Calculated properties

formula & case & method & remark & transition-state destabilisation relative to the clean surface, both energies referenced to the gas (positive = less stable) [eV] \\
\hline
reaction Ru(Me-amd)2(CO)2* → Ru(Me-amd)(CO)2* + Me-amd* on Ru(0001) precovered with 15.7 Zn per nm² & 1.59 nm² cell, Me-amd: N,N'-dimethylacetamidinate & rev-vdW-DF2 & this method missed its lab check on clean surfaces' barriers; the clean surface was searched harder than the layer; DFT didn't follow the whole path; it binds differently on the clean surface & 4.35 \\
the reaction HCHO* → CH2* + O* on Mo(110) precovered with 2.3 (EtCp) per nm² & 1.75 nm² cell & RPBE//rev-vdW-DF2 & the clean surface's cell may differ in width & 0.44 \\
reaction Rh(EtCp)(chd)* → Rh(cyclo[CH2CHCHCHCHCH])(EtCp)* + H* on Rh(211) precovered with 7.3 CO per nm² & 1.78 nm² cell, chd: 1,3-cyclohexadiene & RPBE//rev-vdW-DF2 & the barrier may be far too high, as the path may not begin at the reactant's lowest pose; the barrier may be too low, as DFT didn't follow the whole path; it binds differently on the clean surface & 2.97 \\
reaction Ir(EtCp)(cod)* → Ir(cod)* + (EtCp)* on Ir(211) precovered with 7.7 NH per nm² & 1.82 nm² cell, cod: 1,5-cyclooctadiene & RPBE//rev-vdW-DF2 & the saddle has no imaginary mode on a rigid slab; the clean surface was searched harder than the layer; DFT didn't follow the whole path; it binds differently on the clean surface & 2.90 \\